Computed values

hafnium oxide (HfO₂), recoil event initiated on the hafnium sublattice, P2₁/c baddeleyite, a < b < c, β = 99°, CN = 7 (O), 192-atom box at 0 K, primary knock-on aimed ~3° off [1̄00], 46° from any bond direction, straight-line track 0.9 Å from the O atom lying 3.4 Å ahead, E_PKA = 46.9 eV, single trajectory; r2SCAN molecular dynamics; time of the highest potential energy: 118.8 fs; distance of the struck atom from its site (at the highest potential energy): 3.85 Å; closest Hf-Hf approach in the cell: 2.15 Å; closest Hf-O approach in the cell: 1.56 Å; closest O-O approach in the cell: 1.97 Å
gallium antimonide (GaSb) [F4̄3m], recoil event initiated on the antimony sublattice, PKA bonded to 4 Ga, 144-atom supercell, T = 0 K, recoil about 3° off [111] and 68° from the direction to a bonded neighbor, impact parameter 2.3 Å with the Ga atom 4.5 Å ahead, single trajectory at a PKA energy of 11.9 eV; r2SCAN molecular dynamics; time of the highest potential energy: 220.9 fs; distance of the struck atom from its site (at the highest potential energy): 4.44 Å; closest Ga-Ga approach in the cell: 2.25 Å; closest Ga-Sb approach in the cell: 2.42 Å; closest Sb-Sb approach in the cell: 2.72 Å